Computed values

| Crystal | Symmetry | System | Functional | Remark | Result |
|---|---|---|---|---|---|
| InGaPAs | P-4m2, #115 | (110) biaxial strain, ε$_{∥}$ = -3.6%, ε$_{⊥}$ = 0 | PET-OMat-S (machine-learned potential) | - | lowest Γ-point phonon frequency excluding acoustic modes (imaginary reported as negative) 44.26 cm^-1 |
| antimony(III) telluride | R-3m, #166 | at a pressure of 1.5 GPa | CHGNet 0.3.0+D3(BJ) (machine-learned potential) | - | lowest Γ-point phonon frequency excluding acoustic modes (imaginary reported as negative) 16.60 cm^-1 |
| Ti4CrN5 | Immm | - | SevenNet-0 (machine-learned potential) | - | lowest Γ-point phonon frequency excluding acoustic modes (imaginary reported as negative) 88.02 cm^-1 |
| CaCdF$_{4}$ | P4/mmm, #123 | +1.6% biaxial strain parallel to (100) | LDA | doubtful | lowest Γ-point phonon frequency excluding acoustic modes (imaginary reported as negative) 131.9 cm^-1 |
| Ti$_{4}$AlN$_{5}$ | R-3m, #166 | - | MACE-MPA-0 (machine-learned potential) | - | lowest Γ-point phonon frequency excluding acoustic modes (imaginary reported as negative) 112.0 cm^-1 |
| TiSn$_{3}$O$_{8}$ | Cmmm, #65 | - | PBEsol | - | lowest Γ-point phonon frequency excluding acoustic modes (imaginary reported as negative) 116.2 cm^-1; average ε$_{∞}$ 5.154 |
| PtCu2 | P-3m1 | +1.5% biaxial strain in the (0001) plane | PET-MAD-S 1.6 (machine-learned potential) | - | lowest Γ-point phonon frequency excluding acoustic modes (imaginary reported as negative) 87.09 cm^-1 |
| NaGe$_{2}$N$_{3}$ | Cmc2$_{1}$, #36 | uniaxial strain ∥ [010]: -2.25% | PBE | - | lowest Γ-point phonon frequency excluding acoustic modes (imaginary reported as negative) 144.7 cm^-1; average ε$_{∞}$ 5.142; directionally averaged long-wavelength refractive index 2.268 |